Computed values

Within r2SCAN+rVV10, the ligand transfer F* + HBr → Br* + HF, which hands Br to a top Al atom (originally bonded to 4 F and 2 O) on AlOF in amorphous form (cell area 1.39 nm²) (remark: one site of one small amorphous model; the starting site has a lower form) is found to have a Br-Al separation at the saddle point (bond formed in the reaction) of 2.61 Å, a H-F separation at the saddle point (bond formed in the reaction) of 1.02 Å, a H-Br separation at the saddle point (bond broken in the reaction) of 1.86 Å, a F-Al separation at the saddle point (bond broken in the reaction) of 3.54 Å and a ν_imag of the transition state (lower bound) of 44 cm-1.